First-principles data

Compound & Space group & Case & Method & Result \\
\hline
fcc Cu & - & substitutional Co, 1 in 27 & GGA-PBE & density of states within about 0.4 eV of the Fermi energy 0.380 states/eV per atom; total magnetization of the cell 0.065 μ_B; largest atomic spin magnetic moment 0.072 μ_B; spin polarization near the Fermi level -24.69 % \\
tetragonal BiSn$_5$Na$_2$ & I4/mmm & - & GGA-PBEsol & density of states within about 0.4 eV of the Fermi energy 0.427 states/eV per atom \\